Simulation summary

Q: What does rev-vdW-DF2 on r2SCAN+rVV10 geometries give for one carbon atom on free-standing monolayer hexagonal BN with a four-atom pore made by removing one B and its three neighbours (remark: r2SCAN+rVV10 missed the one such barrier measured; bonds of the sheet break open; the top is no saddle, but the path's highest minimum; partly strain, at r2SCAN+rVV10's lattice constant)?
A: The energy relative to the free atom (at the transition state for passing through) is -5.72 eV and the energy relative to an adatom on the pristine sheet (at the transition state for passing through) is -4.58 eV.

Q: What does r2SCAN+rVV10 give for one F atom on free-standing monolayer h-BN with a six-atom hole (one ring) (remark: not checked against measurements; roughly relaxed, and needn't be a minimum or a saddle)?
A: The energy relative to the free atom (held at the neck of the widest channel) is -1.29 eV.

Task: estimate the r2SCAN+rVV10 result for one P atom on suspended single-layer 1H-MoS2 with one upper-face S replaced by O (remark: r2SCAN+rVV10 missed the one such barrier measured; bonds of the sheet break open).
Answer: energy relative to the free atom (at the transition state for passing through) 2.60 eV and energy relative to an adatom on the pristine sheet (at the transition state for passing through) 3.39 eV

Task: estimate the RPBE-D3(0) on r2SCAN+rVV10 geometries result for one Cl atom on a free-standing hexagonal BN monolayer with one N atom and its three nearest neighbours removed and the 6 atoms at the pore edge replaced by O (remark: r2SCAN+rVV10 missed the one such barrier measured; partly strain, at r2SCAN+rVV10's lattice constant).
Answer: energy relative to the free atom (at the transition state for passing through) 1.15 eV, energy relative to ½ Cl2 (at the transition state for passing through) 2.45 eV and energy relative to an adatom on the pristine sheet (at the transition state for passing through) 1.77 eV